Simulation summary

At the rev-vdW-DF2 level, H loss from cyclo[CH2CH2CH2CH2CHCH]* to the surface, giving cyclo[CH2CH2CH2CHCHCH]* + H*, on Ir(100) (remark: not checked against measurements) shows a Δ_rE for separately adsorbed species of -0.60 eV. According to r2SCAN+rVV10, the ligand transfer O* + MoF6 → O-MoF5* + F*, which hands F to a top Al atom (originally bonded to 3 O) on bare amorphous Al2O3 surface (A = 1.11 nm² per surface cell) (remark: not checked against measurements; one patch of a glass that a learned potential made) has a reaction energy from the separated reactants to the product of -2.58 eV. According to rev-vdW-DF2, the step ZrCl4* + SiCl3* → ZrCl3* + SiCl4* on the Si-terminated (021) facet of ZrSi2 (axes c < a < b) (remark: this method puts whole depositions too far uphill) has a Δ_rE for separately adsorbed species of 1.02 eV. At the rev-vdW-DF2 level, the reaction AlH(Cp)* → Al(Cp)* + H* on Al-terminated Ni2Al3(10-11) (remark: this method puts whole depositions too far uphill) shows a Δ_rE for separately adsorbed species of -0.02 eV. According to r2SCAN+rVV10//rev-vdW-DF2, the reaction Al(CH3CH(CH2)CH3)Cl2* → AlCl2* + CH3CH(CH2)CH3* on Al-terminated D023-ZrAl3(110) (remark: this method puts whole depositions too far uphill) has a Δ_rE for separately adsorbed species of 0.37 eV. According to rev-vdW-DF2 on r2SCAN+rVV10 geometries, the reaction Nb-O + HCl → Nb-Cl + H-O of one molecule with one Nb-O bond in non-crystalline Nb2O5 (scission of one 1.87 Å bond chosen for its low-energy product, with 5 O around the attacked niobium and 2 Nb subtending 111° at the leaving oxygen) (remark: the same calculation in r2SCAN+rVV10 missed its lab check on reaction energies; a learned potential made the glass; other bonds change too; the search is unsure in glasses with a metal; the molecule splits at another bond first; the attacked bond doesn't fully break) has a ΔE_rxn (vs. free molecule + empty glass, negative = favourable) of -0.79 eV. At the rev-vdW-DF2 level, the step H2O* → OH* + H* on hfac-precovered Rh(111) (1.3 hfac/nm²) (1.57 nm² cell, hfac: hexafluoroacetylacetonate) (remark: not checked against measurements) shows a Δ_rE for separately adsorbed species of 0.37 eV. At the rev-vdW-DF2 level, the elementary step CHCHCHCCCH* → CHCHCHCC* + CH* over the Si termination of hexagonal MoSi2(10-11) (remark: not checked against measurements) shows a Δ_rE for separately adsorbed species of -0.16 eV. At the optB88-vdW//rev-vdW-DF2 level, BF3(a) → BF2(a) + F(a) on the Pt(111) facet (remark: not checked against measurements) shows a Δ_rE for separately adsorbed species of 1.30 eV. At the optB88-vdW//rev-vdW-DF2 level, the reaction dmbd* → CH3C(CH)C(CH2)CH3* + H* on Al/Ru-terminated RuAl(110) (dmbd: 2,3-dimethylbutadiene) (remark: not checked against measurements) shows a Δ_rE for separately adsorbed species of 0.09 eV. According to rev-vdW-DF2, the elementary step *CH3CH(CH3)NC(CH2)NCH(CH2)CH2 → *CH3C(CH3)NC(CH2)NCH(CH2)CH2 + *H on the Ni/Si-terminated (010) facet of NiSi in the cell setting with b < a < c (remark: not checked against measurements) has a Δ_rE for separately adsorbed species of 0.26 eV. According to RPBE//r2SCAN+rVV10, the reaction AlHMe2 → AlMe2* + H* (dissociative adsorption) on unpassivated Ta(110) surface (lateral cell area of 1.23 nm²) (remark: not checked against measurements) has a reaction energy relative to the separated reactants of -2.20 eV.